crystal; symmetry; system; theory; average nearest-neighbor distance ⟨d_NN⟩ [Å]; separation of the film's two opposite outermost atomic planes [Å]; minimum nearest-neighbour distance [Å]
indium(III) antimonide; -; (110) facet, 7.0 Å film; GGA-PBE; 2.869; 5.237; 2.857
NbTiCN; R3m, rhombohedral; (11-20) facet, 6.1 Å film; GGA-PBEsol; 2.039; 4.650; 1.957
NiRuSi2; Pmn2_1, orthorhombic; (100) facet, 7.5 Å film; r²SCAN; 2.299; 5.925; 2.236
Al4GaAs5; Cm, monoclinic; (010) facet, 4.0 Å film; r²SCAN; 2.384; 2.471; 2.381
gallium(III) phosphide; -; (110) facet, 9.6 Å film; GGA-PBEsol; 2.336; 8.102; 2.317
NbHfC2; P-6m2, hexagonal; (11-20) facet, 4.8 Å film; r²SCAN; 2.113; 3.141; 2.046
CuZrSiAs; P4/nmm, tetragonal; (100) facet, 3.6 Å film; GGA-PBEsol; 2.454; 2.868; 2.358
Zn2SSe; P3m1, trigonal; (11-20) facet, 3.9 Å film; GGA-PBE; 2.304; 2.494; 2.268